Na₃BiO₄ (sodium bismuth oxide) in No. 121 by r²SCAN (remark: without LO-TO splitting) -> highest-frequency Γ mode without LO–TO splitting 632 cm^-1